Computed values

According to HSE06, H_{i} in K3NbSe4 (space group Pnma, No. 62) (remark: further charges may be stable) has a charge-state transition level (-1/+1) referenced to the VBM of 1.69 eV and a charge-state transition level (-1/+1) under the CBM of 0.96 eV.